Simulation summary

r2SCAN run on amorphous In-Ga-Zn oxide (In:Ga:Zn = 1:4:1), O atom (bonded to 2 In, 1 Ga and 1 Zn; 2.86 Å from the defect) at an O vacancy (charge 0; the missing O was bonded to 2 Ga and 1 Zn; nearest metals Ga at 1.5 Å, Ga at 1.6 Å, Zn at 2.2 Å, Zn at 3.6 Å and Zn at 3.6 Å) (remark: not checked against measurements; a learned potential made the glass; with the core hole its sign may differ) finished: initial-state O 1s core-level shift (CLS) from the mean O binding energy in the defect-free film = 0.29 eV, initial-state oxygen 1s core-electron binding energy minus that of the same atom without the defect = 0.04 eV
r2SCAN run on amorphous Ga-Zn-O with Ga:Zn = 2:1, O atom (bonded to 3 Ga; 3.11 Å from the defect) at an O vacancy (charge 0; the missing O was bonded to 2 Ga and 2 Zn; nearest metals Zn at 2.1 Å, Ga at 2.2 Å, Ga at 2.2 Å, Zn at 2.3 Å and Ga at 3.5 Å) (remark: not checked against measurements; a learned potential made the glass; with the core hole its sign may differ) finished: initial-state O 1s core-level shift (CLS) from the mean O binding energy in the defect-free film = -0.41 eV, initial-state oxygen 1s core-electron binding energy minus that of the same atom without the defect = 0.11 eV
r2SCAN run on amorphous indium gallium zinc oxide with an atomic ratio of In:Ga:Zn = 2:3:1, O atom (bonded to 3 In and 1 Ga; to 2 In, 1 Ga and 1 Zn without the defect; 3.73 Å from the defect) at interstitial H (charge -1; as a hydroxyl; nearest metals Ga at 2.5 Å, In at 2.6 Å, In at 2.7 Å, In at 3.0 Å and In at 3.2 Å) (remark: not checked against measurements; a learned potential made the glass; it may ionize in a larger cell; metals trap two of the electrons, and in HSE06 such forms are almost never as stable as charge +1; without the cell's charged background, about 0.2 eV higher per unit of positive charge; with the core hole its sign may differ) finished: initial-state O 1s core-level shift (CLS) from the mean O binding energy in the defect-free film = -0.82 eV, initial-state oxygen 1s core-electron binding energy minus that of the same atom without the defect = -0.86 eV
r2SCAN run on amorphous Ga-Zn-O with Ga:Zn = 1:1, O atom (bonded to 1 Ga and 2 Zn; 3.08 Å from the defect) at interstitial H (charge -1; as H on metal; nearest metals Zn at 1.7 Å, Zn at 1.7 Å, Zn at 3.2 Å, Ga at 3.3 Å and Ga at 3.3 Å) (remark: not checked against measurements; a learned potential made the glass; usually not the lowest form at this charge; without the cell's charged background, about 0.2 eV higher per unit of positive charge; with the core hole its sign may differ) finished: initial-state O 1s core-level shift (CLS) from the mean O binding energy in the defect-free film = -0.36 eV, initial-state oxygen 1s core-electron binding energy minus that of the same atom without the defect = 0.14 eV